[HSE06] pyrochlore Lu2Zr2O7 in Fd-3m: formation energy from the elements = -3.6 eV/atom